DFT results

DFT (PBEsol) run on rhombohedral Sr2PtSe (strontium platinum selenide) (space group R-3m, No. 166) finished: mean electron mass = 0.22 electron masses
mBEEF run on orthorhombic MgCuO2 (magnesium copper oxide) (space group Cmme, No. 67) finished: density of states within about 0.2 eV of the Fermi level = 0.255 states/eV per atom
DFT-LDA run on 1T-niobium ditelluride, -0.5% [1-100] uniaxial strain finished: density of states within about 0.2 eV of the Fermi level = 0.685 states/eV per atom, mean Fermi velocity = 4.281 10⁵ m/s
DFT (r2SCAN) run on monoclinic LaIr intermetallic (space group C2/m, No. 12) finished: volume = 31.0 Å³ per atom